Compound; Space group; System; Method; Energy relative to the unstrained cell [meV/atom]; Mean in-plane stress, positive in tension [GPa]
Al2RuMo5; P-4m2; +1.6% biaxial strain in the (110) plane, other dimensions held; SevenNet-0 (machine-learned potential); 12.13; 7.604